Simulation summary

With transition-state theory on HSE06-D3(BJ)//r2SCAN+rVV10, we obtain for the reaction O-[C5H13O2Si]* + MoCl5 → O-MoCl4* + [C5H13O2Si]Cl at a full inhibitor layer of trimethoxy(propyl)silane (bound by Si(nPr)(OMe)3 + H* → SiC5H13O2* + CH4O; 2.8 per nm²), less one molecule per cell, on amorphous SiO2 surface with an OH density of 4.1 nm⁻² (1.45 nm² slab cell, gas phase at 10 Pa) (remark: not checked against measurements; one patch of a glass that a learned potential made; the slab has a lower form; with estimated vibrations) a common logarithm of the net per-site reaction rate in s⁻¹ at 250 °C, competition from other reactions ignored of -14.9, a common logarithm of the net per-site reaction rate in s⁻¹ at 400 °C, competition from other reactions ignored of -11.8 and a common logarithm of the net per-site reaction rate in s⁻¹ at 550 °C, competition from other reactions ignored of -9.8.
With transition-state theory on rev-vdW-DF2//r2SCAN+rVV10, we obtain for the reaction O-H* + Hf(MeCp)2Me(OMe) → O-Hf(MeCp)2Me* + MeOH (Hf(MeCp)2Me(OMe) = methoxo(methyl)bis(methylcyclopentadienyl)hafnium) on β-Si3N4(0001) surface terminated with 6.0 OH nm⁻² and 6.0 NH nm⁻² (1.50 nm² slab cell, gas phase at 10 Pa) (remark: this method missed its lab check on sticking probabilities; the slab has a lower form) a common logarithm of the net per-site reaction rate in s⁻¹ at 150 °C, competition from other reactions ignored of -3.8, a common logarithm of the net per-site reaction rate in s⁻¹ at 250 °C, competition from other reactions ignored of -4.0, a common logarithm of the net per-site reaction rate in s⁻¹ at 350 °C, competition from other reactions ignored of -4.1 and a common logarithm of the net per-site reaction rate in s⁻¹ at 450 °C, competition from other reactions ignored of -4.2.